DFT results

r²SCAN run on GaN (P63mc) with Ge on 6.25% of the Ga sites (2.7×10²¹ cm⁻³), periodic array of neutral dopants, at the undoped r2SCAN lattice (remark: the same calculation in HSE06 missed its lab check) finished: spin-orbit correction to the optical effective mass m*_opt in a rigid-band model of the pristine host at equal electron density = 0.0 %